DFT results

1. Sr-Ga-Sn compound SrGaSn (space group P6$_3$/mmc): DFT (PBEsol) computed band gap 0.0 eV
2. NaLiSe2 (space group P63/mmc): DFT (PBEsol) computed band gap 0.3 eV
3. MgCd2ZnO4 (space group P3m1): PBE0 computed band gap 2.2 eV
4. Cd$_2$PI (space group R3m), biaxial ε$_∥$ = -0.5%, (0001) plane: PBE+D3 (remark: doubtful: the gap is so narrow that the bands may be crossed or inverted) computed band gap 0.0 eV
5. Mg$_2$Zn$_2$STe$_3$ (space group Pmm2): r2SCAN meta-GGA computed band gap 1.6 eV
6. In$_5$BP$_6$ (space group Cm): r2SCAN meta-GGA computed band gap 0.9 eV
7. InAg7O4 (space group P2/m): DFT (PBE) computed band gap 0.4 eV
8. Si$_3$GeO$_8$ (space group R-3), biaxial ε$_∥$ = +1.5%, (0001) plane: HSE06@PBE computed band gap 4.2 eV
9. HfSSe (space group P3m1): DFT (PBE) computed band gap 0.5 eV
10. GeSe, sheet, +3% uniaxial strain along the shortest lattice vector: HSE06 hybrid DFT (remark: doubtful: the k-points may have missed a band edge, or a crossing of bands) computed band gap 1.3 eV
11. NbMo3C2N2 (space group P3m1), +3.6% biaxial strain in the (0001) plane: r2SCAN+D3(BJ) computed band gap 0.0 eV
12. κ-Fe3AlC (space group Pm-3m), -0.75% uniaxial strain along [001]: DFT (PBEsol) computed band gap 0.0 eV
13. ZrSi$_2$O$_6$ (space group C222): DFT-LDA computed band gap 4.9 eV
14. Fe5Pt3Ni4 (space group Pm), -2.4% biaxial strain in the (001) plane: DFT (PBEsol) computed band gap 0.0 eV
15. calcium aluminum tin oxide CaAl$_2$SnO$_6$ (space group R32), at 15 GPa: SCAN computed band gap 1.8 eV
16. indium gallium oxide InGaO$_3$ (space group R3c): revPBE computed band gap 1.4 eV [experiment: InGaO3 (β-Ga2O3 type, C2/m): band gap 3.3 eV (approximate)]